Computed values

Crystal & Space group & System & Theory & Result \\
\hline
Ga$_{2}$AlP$_{3}$ (11-20) surface & P3m1, no. 156 & 5.7 Å thick layer & HSE06@PBE & calculated lowest direct bandgap 1.321 eV \\
Mn$_{2}$CoNiP$_{2}$ (010) surface & P2$_{1}$/m, no. 11 & 6.8 Å thick layer & PBEsol & density of states within about 0.2 eV of the Fermi energy 0.730 states/eV per atom; spin polarization near E$_{F}$ -15.58 %; highest spin moment of any atom 3.028 μB \\